Computed values

Within r2SCAN+rVV10, the reaction [C6H17N2Si]* + HfCpCl3 → Cl* + [C6H17N2Si]Hf(C5H5)Cl2* (HfCpCl3 = trichloro(cyclopentadienyl)hafnium) at a full inhibitor layer of bis(dimethylamino)dimethylsilane (bound by SiMe2(NMe2)2 → SiC6H17N2* + ½ H2; 1.9 per nm²) on bare Ru(0001) (1.57 nm² cell) (remark: not checked against measurements) is found to have a ΔE, separated reactants → adsorbed products of -0.43 eV.
The etch step *MoO2 + *F → MoO2F(g) (the Mo is an adatom, and takes F from the terrace) on Mo(110) with 0.9 F per nm² on its terrace (1.12 nm² cell) was studied in r2SCAN+rVV10 (remark: not checked against measurements), where its reaction energy to the adsorbed products, before desorption equals 0.42 eV and its reaction energy to the most stable adsorbed product state found equals -0.04 eV.